First-principles data

Calculations on the Pd cluster of 4 atoms on β-Si₃N₄(101̄0) carrying 4.5 NH₂/nm² and 4.5 NH/nm² (not reacted with the substrate) with rev-vdW-DF2 (remark: the same calculation in r2SCAN+rVV10 missed its lab check; the flat form isn't level) yield an energy of the heaped or upright form relative to the flat-lying form of -0.07 eV.
Calculations on Nb_3 cluster on low-cristobalite SiO₂(101) with 4.9 single silanol groups per square nanometre (not reacted with the substrate) with rev-vdW-DF2 (remark: the same calculation in r2SCAN+rVV10 missed its lab check; may include a change of the surface itself; rests on an intact structure that is metastable against reacting with the surface) yield an energy of the heaped or upright form relative to the flat-lying form of 0.57 eV.